## amorphous form of InGaZnO4, Zn atom (bonded to 4 O; 3.31 Å from the defect) at an O vacancy holding one H (charge -1; as H on metal; the missing O was bonded to 1 In, 1 Ga and 1 Zn; nearest metals Ga at 1.4 Å, In at 1.7 Å, Zn at 2.2 Å, Zn at 3.3 Å and In at 3.5 Å)
HSE06 on r2SCAN geometries results
remark: such values missed their lab check; a learned potential made the glass; metals trap two of the electrons, and in HSE06 such forms are almost never as stable as charge +1
⁶⁷Zn quadrupole coupling C_Q (eQV_zz/h): 17.6 MHz